We ran ωB97X-D3(BJ) on the gas-phase abstraction Sc(N(CH3)2)3 + Cl → Sc(CH3NCH2)(N(CH3)2)2 + HCl and found that its Hirshfeld atomic charge of scandium in product 1 is 0.60 e, its Cl-H bond length in the second product (bond formed by the reaction) is 1.28 Å, its Mayer bond index for the Cl-H bond formed in the second product is 0.99 and its Hirshfeld partial charge q(Cl) in the second product is -0.13 e.

When a Hf atom (bonded to 6 O at 2.03 to 2.19 Å; 3.4 Å from the defect's centre; 0.1 Å into the amorphous InGaZnO4 from the interface) at an O vacancy with added H (charge +3; 2.7 Å into the amorphous HfO2 from the interface) in a stack of amorphous HfO2 film on amorphous InGaZnO4 is calculated with r2SCAN ΔSCF on HSE06 geometries (remark: atoms' shifts narrowly missed their lab check; one small model of the interface; includes a wider rearrangement of the stack; atoms move off their sites; the passivant doesn't stay bonded at the defect; the frozen core made Hf's shifts 21% too large in test molecules; the band offset between the layers probably has the wrong sign), the Hf 4f CLS vs. mean BE inside defect-free a-HfO2 is 0.39 eV.

We ran r2SCAN+rVV10 on the etch step *SnBr + HBr(g) → *SnBr-Br + H (on 1 O) (HBr splitting its H-Br bond; once the site has reacted with 1 HBr) on pristine (110) facet of rutile-phase SnO2 (cell area 1.29 nm²) (remark: sensitive to the slab's thickness; the saddle covers only a later part of the step) and found that its out-of-plane dipole change per cell at the transition state (relative to the surface before reaction, positive outwards) is 0.13 e Å.

We ran r2SCAN with half a core hole on an O atom (neighbours In at 2.11 Å (which has 6 O), In at 2.16 Å (6 O), In at 2.17 Å (6 O), In at 2.21 Å (6 O)) in InGaZnO4 (amorphous, low density, 5.53 g/cm³) (quenched structure 6, no defects, broadening of 1 eV, energy axis shifted so the ZnO peak matches experiment) (remark: such values missed their lab check; a learned potential made the glass) and found that its O K-edge XANES onset energy at σ = 0.25 Mb is 531.97 eV, its intensity-weighted mean energy of the O K-edge absorption (528–548 eV) is 538.49 eV, its X-ray absorption peak energy E_p (O K edge, 1st of 2 peaks) is 535.4 eV and its E_peak (O K-edge XAS, 2nd of 2 peaks) is 538.3 eV.

We ran HISS on interstitial O near the interface of amorphous HfO2 on amorphous In3GaZn2O8 (0.3 Å into the amorphous In3GaZn2O8 from interface 2, bonded to 1 Hf + 1 In + 1 O at charge 0, bonded to 2 Hf + 1 In at charge -2, Fermi level at the VBM of amorphous In3GaZn2O8, against O2 molecules) (remark: one site in one model; not converged with the cell's size; its depth differs with its charge; not checked against measurements) and found that its ΔE_f, charge state -1 is 4.21 eV.

When NH2 adsorbed on Ir(211) precovered with 1.6 hfac per nm² (1.82 nm² cell, hfac: hexafluoroacetylacetonate) is calculated with optB88-vdW//rev-vdW-DF2 (remark: the same calculation in rev-vdW-DF2 missed its lab check on clean surfaces), the formation energy w.r.t. NH3(g) + H2(g) is -1.38 eV.

We ran PBEsol ΔSCF on r2SCAN+rVV10 geometries on a surface As atom (bonded to H and 3 In; 0.4 Å below the adsorbate-free surface's top heavy atom) beside the adsorbed product of the step H2O → OH* + H* (H2O dissociates at a bond to H) on bare InAs(110) (coverage 0.64 per nm²) (remark: its lab check passed, but had no case like this; the product may have lower forms) and found that its As 3d5/2 core-level shift with respect to the substrate line is 0.52 eV.

We ran rev-vdW-DF2 on the reaction Ta(NH2)Cp(CO)2* → Ta(NH2)Cp(CO)* + CO* on N-terminated ε-TaN(10-11) (remark: this method puts whole depositions too far uphill) and found that its Δ_rE for separately adsorbed species is -0.56 eV.